Simulation summary

formula & space group & functional & remark & result & experimental value \\
\hline
ZnCu$_5$Mg$_2$ & P4/mmm, No. 123 & r2SCAN & - & Re ε$_r$ at 633 nm wavelength -14; optical dielectric constant (imaginary part, 633 nm) 2.0 & - \\
Ti$_3$AlMg$_2$S$_8$ & R$\bar{3}$m, No. 166 & r2SCAN & - & elastic shear modulus 28.8 GPa; E-modulus 77.3 GPa; Poisson ratio (ν) 0.34; mass density 2.86 g cm⁻³; bulk modulus under hydrostatic loading 80.5 GPa; A$_U$ 1.0 & - \\
ThCaCs$_2$Te$_4$ & P2/m, No. 10 & r2SCAN+rVV10 & - & ⟨V$_{Bader}$⟩(Cs) 40.7 Å3; ⟨V$_{Bader}$⟩(Ca) 15.2 Å3; ⟨V$_{Bader}$⟩(Th) 24.4 Å3; ⟨V$_{Bader}$⟩(Te) 51.8 Å3 & - \\
Al$_4$Rh$_5$Hf & P4/mmm, No. 123 & r2SCAN & - & Re ε$_r$ at 633 nm wavelength -1.1; optical dielectric constant (imaginary part, 633 nm) 16 & - \\
Ga3O3(PO4) & R3m & r2SCAN & - & elastic shear modulus 67.6 GPa; E-modulus 179 GPa; Poisson ratio (ν) 0.33; mass density 4.81 g cm⁻³; bulk modulus under hydrostatic loading 172 GPa; A$_U$ 0.13 & density = 4.843 g/cm³ (trigonal, calculated from X-ray cell) \\
Bi$_2$RhHf$_6$ & P$\bar{6}$2m, No. 189 & r2SCAN & - & Re ε$_r$ at 633 nm wavelength 0.26; optical dielectric constant (imaginary part, 633 nm) 23 & - \\
TaOIBrCl & C2/m, No. 12 & r2SCAN+rVV10 & - & magnitude of e²qQ/h at the O site 0.374 MHz; highest nuclear quadrupole resonance frequency of oxygen 0.101 MHz; V$_{zz}$(I) 26.2 ×10²¹ V/m²; asymmetry parameter of the electric field gradient at I 0.51; magnitude of e²qQ/h at the I site 436 MHz; highest nuclear quadrupole resonance frequency of iodine 125 MHz & - \\
SnRh$_2$P & P2$_1$/c, No. 14 & r2SCAN & - & occupation n_3p per P atom 3.3; phosphorus 3p band centre (filled states only, Fermi level at zero) -5.41 eV & - \\
ZrTiMn2 & P4/mmm & r2SCAN & metallic, and in good metals electrons carry most of the heat & Pugh's ductility index (B/G) 2.32; longitudinal elastic wave velocity (v$_l$) 4.46 km s⁻¹; transverse sound velocity 2.33 km s⁻¹; average sound velocity 2.61 km s⁻¹; θ$_D$ 303 K; minimum lattice thermal conductivity κ$_{min}$ 0.77 W/mK & - \\
Ru$_3$MnHf$_4$ & P4/mmm, No. 123 & r2SCAN & - & imaginary dielectric function ε$_2$ (interband only) at 0.5 eV 15; imaginary dielectric function ε$_2$ (interband only) at 0.75 eV 10; imaginary dielectric function ε$_2$ (interband only) at 1 eV 12; imaginary dielectric function ε$_2$ (interband only) at 1.25 eV 18; imaginary dielectric function ε$_2$ (interband only) at 1.5 eV 21; imaginary dielectric function ε$_2$ (interband only) at 2 eV 23 & - \\
K$_3$HCl$_2$ & Immm, No. 71 & r2SCAN+rVV10 shifted to the HSE06 gap & - & lowest photon energy with direct absorption coefficient α$_{dir}$ ≥ 1 μm⁻¹ 5.49 eV; computed blueshift of the absorption onset from the bandgap 0.28 eV; lowest photon energy with direct absorption coefficient α$_{dir}$ ≥ 10 μm⁻¹ 5.55 eV; absorption coefficient at 589 nm from direct transitions 0.00 per μm; photovoltaic efficiency limit of a 0.5 μm film from direct optical transitions 0.0 % & - \\
ordered CoSe$_{0.5}$S$_{0.5}$ & P2, No. 3 & r2SCAN+rVV10 & - & occupation n_3d per Co atom 7.7; cobalt 3d band centre (filled states only, Fermi level at zero) -2.74 eV; occupation n_4p per Se atom 4.5; selenium 4p band centre (filled states only, Fermi level at zero) -4.23 eV; occupation n_3p per S atom 4.6; sulfur 3p band centre (filled states only, Fermi level at zero) -4.82 eV & - \\
C$_8$H$_{20}$N$_6$O$_4$S$_2$ & P$\bar{1}$, No. 2 & r2SCAN+rVV10 & - & E$_f$ -0.4 eV per atom & - \\
FeMn$_2$V$_3$ & P4/mmm, No. 123 & r2SCAN & - & optical reflectivity R at 450 nm 48 %; optical reflectivity R at 550 nm 49 %; optical reflectivity R at 633 nm 49 %; optical reflectivity R at 650 nm 48 % & - \\
SrSiF$_6$ & R$\bar{3}$m, No. 166 & HSE06 & - & computed smallest direct band-gap energy E$_g$,dir 10.07 eV; computed band gap with SOC 10.07 eV & - \\
C$_{13}$H$_9$Fe$_2$NO$_6$S & P$\bar{1}$, No. 2 & r2SCAN+rVV10 shifted to the HSE06 gap & - & refractive index at 589 nm at 19° to the c axis 1.91; refractive index at 589 nm in a direction 52° from the b axis 1.99; RI at 589 nm (vibration direction 31° from a) 2.14 & - \\